Ge8SiC [Imm2], -2.4% biaxial strain in the (001) plane
functional: vdW-DF-C09
density of electronic states g(E) within roughly 0.2 eV on either side of the Fermi level: 0.098 states/eV per atom
energy difference ΔE with respect to the unstrained lattice: 10.45 meV/atom
mean in-plane normal stress in the tension-positive convention: -3.531 GPa

Ti2PtPdIn2 [P-6m2]
functional: vdW-DF
formation energy from the elements: -0.4 eV per atom

GePb3 [I-42d]
functional: LDA
wavenumber of the lowest-lying optical phonon at the Brillouin zone centre (negative if imaginary): 18.76 cm^-1

VNiGa [I4mm]
functional: MACE-MPA-0 (machine-learned potential)
VRH shear modulus G: 69.14 GPa
Young's modulus (Voigt–Reuss–Hill average): 180.7 GPa
second-order elastic constant C11: 223.1 GPa
second-order elastic constant C12: 106.1 GPa
second-order elastic constant C13: 133.8 GPa
second-order elastic constant C33: 211.7 GPa